DFT results

Mg₃Au₂Cd [P3̄m1], neutral magnesium vacancy (VMg) / r²SCAN / ΔM_tot per vacancy: 0.00 Bohr magnetons
chalcopyrite CuAlTe₂ / r2SCAN+rVV10 / (001) surface energy (lowest-energy termination): 0.499 J/m^2
SiSe [Pnma] / r2SCAN+D4 / modulus of elasticity in shear: 18 GPa / Young modulus: 44 GPa
(0001)-oriented Ir₃Al₄ surface [R3̄m] / r²SCAN / E_vac − EF: 4.59 eV
TbOBr [R3̄m] / rev-vdW-DF2 / ρ: 6.67 g/cm³ / E_hull (compound itself excluded from the hull): 283 meV per atom
Ga₂Se₅ [C2/m] / rev-vdW-DF2 / ΔHf: -0.38 eV/atom
Sr2YO3 [Immm] / r²SCAN / volume per atom: 15.8 Å3/atom
Sr₆Bi₃O₂ [I4/mmm] / r2SCAN+rVV10 / ΔHf: -1.78 eV/atom
Ag₈MgZn₁₅Ga₈S₃₂ [I4̄] / r2SCANh / volume per atom: 20.6 Å3/atom
Ba₂Cu₂HfSe₅ [C2/m], neutral selenium vacancy (VSe), at the Se-rich extreme / r2SCANh / E_f: 3.36 eV
MgCu₅ [R32], bromine interstitial (Brᵢ) / r²SCAN (remark: sensitive to the k-mesh, for that concentration alone, with the framework broken) / binding energy for single-Br insertion: -2.46 eV
La2Ag5Al5 [Pmmm], neutral Al vacancy / GGA-PBEsol / ΔM_tot per vacancy: 0.00 Bohr magnetons
YIn(AsO₄)₂ [I4̄m2] / a fit to the RPA's screening (on r2SCAN's bands) / inverse screening length: 1.39 Å⁻¹
(010)-oriented SnSi₂₃Se₄₈ surface [C2] / r2SCAN+rVV10 / surface energy γ: 0.13 J/m^2
Ti2CuGa [P4/mmm], (111) surface / r²SCAN / E_vac − EF: 4.35 eV
(110)-oriented Cs₁₀TaAsS₈Cl₄ surface [Imm2] / r²SCAN / surface energy γ: 0.19 J/m^2